ordered YSi1.5Ge0.5 (C2221, No. 20); PET-OMAD-S (machine-learned potential); bulk modulus 82 GPa